First-principles data

crystal; space group; functional; clamped-ion dielectric permittivity ε(∞)
CrLiMo₂O₈; P1̄, No. 2; HSE06, on the structure from r2SCAN+U; 3.77